Simulation summary

PBEsol gives C incorporated on the Al sublattice (C_Al) in zinc-blende AlAs (F-43m, cubic) (charge +1) an isotropic on-site force constant of C of 11.1 eV/Å².

r2SCAN gives a C interstitial defect (C_i) in Si-I (neutral) (remark: rough, as its electronic state depends on the k-points; rough, as an atom is too loosely held to be harmonic) an on-site IFC of C (softest axis) of 1.4 eV/Å², an intermediate principal on-site spring constant k_mid of carbon of 29.6 eV/Å² and an on-site IFC of C (stiffest axis) of 33.2 eV/Å².